DFT results

| Crystal | Case | Functional | Remark | Result |
|---|---|---|---|---|
| a-InGaZnO (In:Ga:Zn = 1:2:1) | O atom (bonded to 1 In, 2 Ga and 1 Zn at 1.91 to 2.24 Å), pristine structure from quench run 3 | LAK on r²SCAN geometries | such values missed their lab check; a learned potential made the glass | ¹⁷O quadrupolar coupling constant C_Q -2.84 MHz |
| amorphous indium-zinc oxide (1:1 In:Zn) | O atom (bonded to 2 In and 2 Zn at 1.90 to 2.21 Å), pristine structure from quench run 4 | r²SCAN | such values missed their lab check; a learned potential made the glass | ¹⁷O quadrupolar coupling constant C_Q -0.84 MHz; asymmetry parameter of the nuclear quadrupole interaction 0.11 |
| amorphous In-Zn oxide (In:Zn = 5:1) | O atom (bonded to 3 In; 2.73 Å from the defect) at interstitial H (charge -1; as H on metal; nearest metals Zn at 1.6 Å, In at 1.9 Å, In at 2.9 Å, Zn at 3.1 Å and In at 3.5 Å) | r²SCAN | such values missed their lab check; a learned potential made the glass; usually not the lowest form at this charge | ¹⁷O quadrupolar coupling constant C_Q 3.38 MHz; asymmetry parameter of the nuclear quadrupole interaction 0.83 |
| amorphous In-Zn oxide (In:Zn = 1:3) | O atom (bonded to 4 Zn; 3.43 Å from the defect) at an O vacancy holding one H (charge +1; as H on metal; the missing O was bonded to 1 In and 3 Zn; nearest metals Zn at 1.9 Å, In at 2.1 Å, Zn at 2.3 Å, Zn at 2.8 Å and Zn at 3.2 Å) | HSE06 on r²SCAN geometries | such values missed their lab check; a learned potential made the glass | ¹⁷O quadrupolar coupling constant C_Q -1.82 MHz |
| amorphous indium-gallium oxide (1:2 In:Ga) | O atom (bonded to 1 In and 2 Ga; 3.07 Å from the defect) at an O vacancy holding two H (charge 0; as two H on metals; the missing O was bonded to 4 Ga; nearest metals Ga at 1.6 Å, Ga at 2.1 Å, Ga at 2.3 Å, Ga at 2.3 Å and Ga at 3.2 Å) | LAK on r²SCAN geometries | such values missed their lab check; a learned potential made the glass | ¹⁷O quadrupolar coupling constant C_Q 4.89 MHz |
| amorphous form of InGaZnO₄ | O atom (bonded to 4 In; 3.32 Å from the defect) at an O vacancy holding two H (charge 0; as two H on metals; the missing O was bonded to 3 In and 1 Zn; nearest metals In at 2.1 Å, In at 2.3 Å, Zn at 2.3 Å, In at 2.4 Å and Zn at 2.9 Å) | r²SCAN | such values missed their lab check; a learned potential made the glass; includes a lasting rearrangement of the glass | ¹⁷O quadrupolar coupling constant C_Q 1.93 MHz; asymmetry parameter of the nuclear quadrupole interaction 0.69 |
| a-InGaZnO (In:Ga:Zn = 2:1:2) | O atom (bonded to 3 In and 1 Zn; 3.09 Å from the defect) at an O vacancy (charge +2; the missing O was bonded to 3 In; nearest metals In at 2.5 Å, In at 2.5 Å, In at 2.5 Å, In at 3.3 Å and Zn at 3.4 Å) | HSE06 on r²SCAN geometries | such values missed their lab check; a learned potential made the glass; includes a lasting rearrangement of the glass | ¹⁷O quadrupolar coupling constant C_Q 2.28 MHz |
| amorphous Ga-Zn oxide (Ga:Zn = 1:5) | O atom (bonded to 1 Ga and 2 Zn; 2.78 Å from the defect) at an O vacancy holding two H (charge 0; as two H on metals; the missing O was bonded to 2 Ga and 1 Zn; nearest metals Ga at 1.7 Å, Zn at 1.9 Å, Ga at 2.9 Å, Zn at 3.4 Å and Zn at 3.6 Å) | r²SCAN | such values missed their lab check; a learned potential made the glass; includes a lasting rearrangement of the glass | ¹⁷O quadrupolar coupling constant C_Q 3.93 MHz; asymmetry parameter of the nuclear quadrupole interaction 0.84 |
| amorphous form of In₂O₃ | O atom (bonded to 4 In at 2.08 to 2.34 Å), pristine structure from quench run 4 | r²SCAN | such values missed their lab check; a learned potential made the glass | ¹⁷O quadrupolar coupling constant C_Q 2.81 MHz; asymmetry parameter of the nuclear quadrupole interaction 0.53 |
| amorphous indium-gallium oxide (1:1 In:Ga) | O atom (bonded to 2 In and 1 Ga; 3.66 Å from the defect) at interstitial H (charge +1; as a hydroxyl; nearest metals Ga at 2.5 Å, Ga at 2.6 Å, In at 2.7 Å, In at 3.0 Å and In at 3.0 Å) | HSE06 on r²SCAN geometries | such values missed their lab check; a learned potential made the glass | ¹⁷O quadrupolar coupling constant C_Q 4.94 MHz |
| amorphous gallium-zinc oxide (5:1 Ga:Zn) | O atom (bonded to 2 Ga and 1 Zn at 1.84 to 2.03 Å) (the lower in coupling of 2 such), pristine structure from quench run 2 | HSE06 on r²SCAN geometries | such values missed their lab check; a learned potential made the glass; the sign means little, as η is near 1 | ¹⁷O quadrupolar coupling constant C_Q -5.43 MHz |
| a-InGaZnO (In:Ga:Zn = 1:1:4) | O atom (bonded to 4 Zn; to 3 Zn without the defect; 3.00 Å from the defect) at interstitial H (charge -1; as H on metal; nearest metals Ga at 1.5 Å, In at 2.3 Å, Zn at 2.5 Å, Zn at 2.5 Å and Zn at 3.1 Å) | HSE06 on r²SCAN geometries | such values missed their lab check; a learned potential made the glass; usually not the lowest form at this charge; includes a lasting rearrangement of the glass | ¹⁷O quadrupolar coupling constant C_Q 1.89 MHz |
| amorphous In-Ga-Zn oxide (In:Ga:Zn = 4:2:3) | O atom (bonded to 1 In, 1 Ga and 1 Zn; 3.31 Å from the defect) at interstitial H (charge -1; as a hydroxyl; nearest metals Zn at 2.3 Å, Ga at 2.5 Å, Zn at 2.6 Å, In at 2.8 Å and Zn at 2.9 Å) | LAK on r²SCAN geometries | such values missed their lab check; a learned potential made the glass; it may ionize in a larger cell; metals trap two of the electrons, and in HSE06 such forms are almost never as stable as charge +1; includes a lasting rearrangement of the glass | ¹⁷O quadrupolar coupling constant C_Q 4.52 MHz |
| a-InGaZnO (In:Ga:Zn = 2:1:1) | O atom (bonded to 1 In, 1 Ga and 1 Zn; 2.92 Å from the defect) at an O vacancy holding one H (charge -1; as H on metal; the missing O was bonded to 2 In and 2 Zn; nearest metals Zn at 1.5 Å, Zn at 2.1 Å, In at 2.5 Å, In at 2.5 Å and In at 2.9 Å) | HSE06 on r²SCAN geometries | such values missed their lab check; a learned potential made the glass; it may ionize in a larger cell; metals trap two of the electrons, and in HSE06 such forms are almost never as stable as charge +1; includes a lasting rearrangement of the glass | ¹⁷O quadrupolar coupling constant C_Q 4.65 MHz |
| a-InGaZnO (In:Ga:Zn = 1:3:2) | O atom (bonded to 2 In and 1 Ga; 3.19 Å from the defect) at an O vacancy holding one H (charge -1; as H on metal; the missing O was bonded to 1 In, 1 Ga and 1 Zn; nearest metals Zn at 1.5 Å, Ga at 1.6 Å, In at 2.4 Å, Ga at 3.1 Å and Zn at 3.3 Å) | HSE06 on r²SCAN geometries | such values missed their lab check; a learned potential made the glass; the structure isn't a minimum in HSE06; metals trap two of the electrons, and in HSE06 such forms are almost never as stable as charge +1 | ¹⁷O quadrupolar coupling constant C_Q 5.24 MHz |
| a-InGaZnO (In:Ga:Zn = 4:1:1) | O atom (bonded to 1 In, 1 Ga and 2 Zn at 1.96 to 2.23 Å), pristine structure from quench run 3 | LAK on r²SCAN geometries | such values missed their lab check; a learned potential made the glass; the sign means little, as η is near 1 | ¹⁷O quadrupolar coupling constant C_Q -1.86 MHz |
| a-InGaZnO (In:Ga:Zn = 1:1:2) | O atom (bonded to 2 In and 2 Zn; 3.25 Å from the defect) at interstitial H (charge -1; as H on metal; nearest metals Zn at 1.7 Å, In at 2.1 Å, Zn at 2.3 Å, Ga at 2.6 Å and In at 3.2 Å) | LAK on r²SCAN geometries | such values missed their lab check; a learned potential made the glass; usually not the lowest form at this charge | ¹⁷O quadrupolar coupling constant C_Q -3.40 MHz |
| amorphous gallium-zinc oxide (1:1 Ga:Zn) | O atom (bonded to 1 Ga and 3 Zn at 1.92 to 2.05 Å), pristine structure from quench run 1 | LAK on r²SCAN geometries | such values missed their lab check; a learned potential made the glass | ¹⁷O quadrupolar coupling constant C_Q 1.86 MHz |
| a-InGaZnO (In:Ga:Zn = 10:1:1) | O atom (bonded to 3 In at 2.04 to 2.23 Å), pristine structure from quench run 3 | r²SCAN with semicore states | such values missed their lab check; a learned potential made the glass | ¹⁷O quadrupolar coupling constant C_Q -3.29 MHz |
| amorphous In-Zn oxide (In:Zn = 1:5) | O atom (bonded to 2 In and 2 Zn; 2.99 Å from the defect) at an O vacancy holding one H (charge -1; as H on metal; the missing O was bonded to 3 In; nearest metals In at 2.1 Å, In at 2.1 Å, In at 2.3 Å, In at 3.5 Å and Zn at 3.5 Å) | HSE06 on r²SCAN geometries | such values missed their lab check; a learned potential made the glass; it may ionize in a larger cell; metals trap two of the electrons, and in HSE06 such forms are almost never as stable as charge +1 | ¹⁷O quadrupolar coupling constant C_Q 0.76 MHz |
| a-InGaZnO (In:Ga:Zn = 2:3:1) | O atom (bonded to 1 In, 1 Ga and 2 Zn at 1.90 to 2.15 Å), pristine structure from quench run 2 | r²SCAN | such values missed their lab check; a learned potential made the glass | ¹⁷O quadrupolar coupling constant C_Q 2.88 MHz; asymmetry parameter of the nuclear quadrupole interaction 0.75 |
| amorphous gallium-zinc oxide (1:2 Ga:Zn) | O atom (bonded to 2 Ga and 1 Zn at 1.81 to 1.98 Å), pristine structure from quench run 2 | r²SCAN | such values missed their lab check; a learned potential made the glass | ¹⁷O quadrupolar coupling constant C_Q 5.39 MHz; asymmetry parameter of the nuclear quadrupole interaction 0.49 |
| a-InGaZnO (In:Ga:Zn = 2:2:1) | O atom (bonded to 2 In and 1 Ga; to 1 In, 1 Ga and 1 Zn without the defect; 3.09 Å from the defect) at interstitial H (charge -1; as a hydroxyl; nearest metals Zn at 2.5 Å, In at 2.7 Å, In at 2.8 Å, Ga at 2.9 Å and Zn at 2.9 Å) | HSE06 on r²SCAN geometries | such values missed their lab check; a learned potential made the glass; it may ionize in a larger cell; metals trap two of the electrons, and in HSE06 such forms are almost never as stable as charge +1; includes a lasting rearrangement of the glass; the sign means little, as η is near 1 | ¹⁷O quadrupolar coupling constant C_Q -3.47 MHz |
| amorphous In-Ga-Zn oxide (In:Ga:Zn = 3:1:2) | O atom (bonded to 1 In and 2 Ga; 3.96 Å from the defect) at an O vacancy holding one H (charge +1; as H on metal; the missing O was bonded to 3 In; nearest metals In at 2.1 Å, In at 2.2 Å, In at 2.6 Å, Zn at 3.3 Å and Zn at 3.5 Å) | r²SCAN | such values missed their lab check; a learned potential made the glass | ¹⁷O quadrupolar coupling constant C_Q 5.79 MHz; asymmetry parameter of the nuclear quadrupole interaction 0.36 |
| amorphous form of Ga₂O₃ | O atom (bonded to 3 Ga; 2.89 Å from the defect) (the higher in coupling of 2 such) at an O vacancy (charge 0; the missing O was bonded to 4 Ga; nearest metals Ga at 1.4 Å, Ga at 2.0 Å, Ga at 2.1 Å, Ga at 2.2 Å and Ga at 3.4 Å) | LAK on r²SCAN geometries | such values missed their lab check; a learned potential made the glass | ¹⁷O quadrupolar coupling constant C_Q 5.37 MHz |